Calculated properties

Q: What does HSE give for La4PS3 (I4/mmm, #139)?
A: The electronic DOS in a window of about ±0.4 eV centered on the Fermi energy is 0.373 states/eV per atom, the shear modulus (VRH average) is 48.61 GPa, the Hill-averaged Young's modulus is 122.4 GPa, the C11 is 204.4 GPa, the C12 is 26.10 GPa and the C13 is 24.56 GPa.

Task: estimate the MACE-MPA-0 (machine-learned potential) result for AgCu2Ni4 (Amm2, #38).
Answer: aggregate shear-wave velocity V_S 2.683 km s⁻¹ and Debye temperature from elastic wave velocities 387.9 K

Q: What does GGA-PBEsol give for a neutral mercury-on-sulfur antisite defect (Hg_S) (site 1 of 4) in Hg2S4Se3Zn5 (Cm, #8) (vs. pure elements, 42 atoms/cell)?
A: The formation energy is 3.96 eV.

Q: What does GGA-PBEsol give for CN5Ta6 (Amm2, #38)?
A: The cell volume per atom is 11.4 Å^3/atom.

Q: What does LDA give for a sulfur substitutional on oxygen (S_O) (next to 2 Ge and 1 Sn) in GeO4Sn (Cmmm, #65) (1/16 substitution) (remark: doubtful: it includes the strain energy of another functional's geometry)?
A: The substitution energy E_sub is 4.19 eV.

Task: estimate the r²SCAN+D3(BJ)+SOC result for Ag2GaPdY4 (R-3m, #166).
Answer: electronic DOS in a window of about ±0.2 eV centered on the Fermi energy 0.642 states/eV per atom

Q: What does rev-vdW-DF2 give for a sheet of HgIrCl6 (C2) (1 layer)?
A: The spin polarization near E_F is -65.67 % and the largest local spin magnetic moment μ_spin is 0.555 Bohr magnetons.

Q: What does r²SCAN+rVV10 give for Co2GeSc2Si (P4mm, #99)?
A: The cell volume per atom is 15.3 Å^3/atom.